DFT results

formula & system & method & remark & result \\
\hline
beta-Si₃N₄ & Si–Hf defect pair (Si_N–Hf_Si), charge +3, Cs symmetry & PBEsol at r²SCAN's lattice & further local modes may be missing & bond length Si-N (the shortest at the defect) 1.667 Å \\
(101)-oriented α-cristobalite SiO₂ with a single-silanol surface concentration of 4.9 × 10¹⁴ cm⁻² & Si atom (in Cl2H2NSi; bonded to N and 2 Cl, and to O of the surface) of the adsorbed product of the step O-SiCl3* + NH3 → O-SiCl2(NH2)* + HCl (earlier: SiCl4 binds at O-H and loses Cl as HCl), coverage 0.61 per nm² & r²SCAN+rVV10 & the product may have lower forms & bond length Si-N 1.71 Å; shortest bond length Si-Cl 2.03 Å; longest bond length Si-Cl 2.04 Å; bond length Si-O (to the surface) 1.60 Å; height above the adsorbate-free surface's top heavy atom 1.2 Å \\
(0001) face of ruthenium with 25% of its hcp hollows filled by oxygen in a 2×2 superstructure & Si atom (in C6H14NSi; bonded to N, and to O and 2 Ru of the surface) of reacted SiH3(NiPr2) (split into C6H14NSi (on O and Ru) and 3 × H (on Ru)), coverage 0.99 per nm² & r²SCAN+rVV10 & other products may be lower & bond length Si-N 1.70 Å; bond length Si-O (to the surface) 1.61 Å; shortest bond length Si-Ru (to the surface) 2.41 Å; longest bond length Si-Ru (to the surface) 2.44 Å; height above the adsorbate-free surface's top heavy atom 0.8 Å \\
bare cubic TaN(100), distorted & Si atom (bonded to N of the surface) of reacted SiCl4 (split into Si (on N) and 4 × Cl (on Ta)), coverage 0.65 per nm² & r²SCAN+rVV10 & the thin slab distorts; the surface is metastable, as it has a lower form; other products may be lower & bond length Si-N (to the surface) 1.85 Å; height above the adsorbate-free surface's top heavy atom 2.2 Å \\
gaseous (diethylamino)trimethylsilane (SiMe3(NEt2)) & Si atom (bonded to N and 3 C), isolated molecule & r²SCAN+rVV10 & - & bond length Si-N 1.73 Å; shortest bond length Si-C 1.87 Å; longest bond length Si-C 1.88 Å \\
Ga1 N1 & Si–Li defect pair (Si_Ga–Li_Ga), charge -1, Cs symmetry & HSE06 at r²SCAN's lattice & further local modes may be missing & bond length Si-N (the shortest at the defect) 1.722 Å \\
clean (1̄11) face of HfO₂ in the monoclinic phase & Si atom (in C3H10NSi; bonded to N and 3 C) of reacted SiMe3(NHSiMe3) (split into C3H9Si (on O) and C3H10NSi (on Hf)), coverage 0.76 per nm² & r²SCAN+rVV10 & other products may be lower & bond length Si-N 1.73 Å; bond length Si-C 1.87 Å; height above the adsorbate-free surface's top heavy atom 2.2 Å \\
gaseous bis(dimethylamino)dimethylsilane (SiMe2(NMe2)2) & Si atom (bonded to 2 N and 2 C), isolated molecule & r²SCAN+rVV10 & - & bond length Si-N 1.72 Å; bond length Si-C 1.87 Å \\